Computed values

We ran PBE+D3(BJ) on the (100) surface of LaLuO3 in Pnma (12.0 Å film) (remark: doubtful: it includes the strain energy of another functional's geometry) and found that its surface formation energy is 1.33 J/m2.

We ran PET-OMAD-S (machine-learned potential) on a (001) slab of WMo6 in C2/m (15.7 Å thick) and found that its surface formation energy is 3.29 J/m2.

When a (11-20) slab of Ga2CO in P3m1 (8.3 Å thick) is calculated with PBEsol, the surface formation energy is 1.21 J/m2.

We ran PBE on a (110) slab of fcc Rh (6.7 Å thick) (remark: doubtful: it includes the strain energy of another functional's geometry) and found that its surface formation energy is 2.40 J/m2.

When a (010) slab of Ge2N2O in Cmc21 (8.8 Å thick) is calculated with PET-OMAD-S (machine-learned potential), the surface formation energy is 1.57 J/m2.

When a (001) slab of rock-salt AgCl (16.3 Å thick) is calculated with WC (remark: doubtful: it includes the strain energy of another functional's geometry), the surface formation energy is 0.22 J/m2.

We ran RPBE on a (10-10) slab of CoCu in P-3m1 (6.5 Å thick) (remark: doubtful: it includes the strain energy of another functional's geometry) and found that its surface formation energy is 1.92 J/m2.

When the (001) surface of moganite (SiO2) in C2/c (13.7 Å film) is calculated with r²SCAN, the surface formation energy is 2.38 J/m2. Measurements on SiO2 (amorphous) find a mean surface energy of 0.27 J/m² (surface enthalpy).

We ran PBE on a (110) slab of CsCl-type CsI (12.7 Å thick) (remark: doubtful: it includes the strain energy of another functional's geometry) and found that its surface formation energy is 0.09 J/m2.

We ran r²SCAN on a (100) slab of ordered Hf0.5Zr0.5S2 in I-4m2 (7.6 Å thick) and found that its surface formation energy is 0.45 J/m2.

When a (11-20) slab of ScAlO3 in R3c (7.7 Å thick) is calculated with PBE, the surface formation energy is 1.42 J/m2.

We ran PBE on a (110) slab of zinc-blende InBi (9.7 Å thick) and found that its surface formation energy is 0.25 J/m2.